DFT results

triclinic Rb₂Sb₂STe₂Se (P1) by HSE06 hybrid DFT (remark: doubtful: it includes the strain energy of another functional's geometry) → energy of mixing from Rb2Sb2SSe3 and Rb2Sb2STe3 in the P1 structure 14.66 meV/atom